Calculated properties

[HISS] TaAlAg4 in F-43m, cubic (remark: without LO-TO splitting): ω_max(Γ) = 309 cm-1